Simulation summary

[optB88-vdW] ScHfIr2(110) slab (space group P4/mmm, tetragonal), 8.8 Å slab: work function = 4.45 eV
[N12] Sr2Cu (space group I4/mcm), (101) surface, 10.3 Å film (remark: doubtful: the cells may differ in a second way, such as a distortion that only some of them made, so their differences needn't come from the stated change): work function = 2.32 eV
[MS-B86bl] TiPdNiAu (space group I-4m2), (100) surface, 7.7 Å film: work function = 4.35 eV
[vdW-DF-C09] Ru3ZnSi2(101) slab (space group P4/mmm, tetragonal), 11.1 Å slab: work function = 4.32 eV
[rev-vdW-DF2] Sc2RuNi (space group Fm-3m), (110) surface, 8.9 Å film: work function = 4.12 eV
[SG4] Au2Cu2Sn(100) slab (space group P4/mbm, tetragonal), 13.8 Å slab: work function = 4.32 eV
[r2SCAN+SOC] Hf2NiZnN (space group P4/nmm), (100) surface, 10.2 Å film: work function = 3.84 eV
[hybrid DFT (HSE06)] PtZn3(100) slab (space group Pmmn, orthorhombic), 4.4 Å slab: work function = 4.37 eV
[mBEEF] ordered Zr0.25Ti0.75Te2, As-for-Te substitution (As_Te) (next to 3 Ti) in a sheet, 1 of 24 replaced (remark: doubtful): work function = 5.45 eV
[DFT (PBEsol)] CaLaCo4Ge4(101) slab (space group P4/mmm, tetragonal), 7.4 Å slab: work function = 4.34 eV
[vdW-DF-cx] Bi2In2Sb2Te9, Sn-for-Bi substitution (Sn_Bi) in a sheet, 1 of 4 replaced: work function = 4.93 eV
[WC] PtNi2CuAl2(110) slab (space group P4mm, tetragonal), 8.2 Å slab: work function = 4.88 eV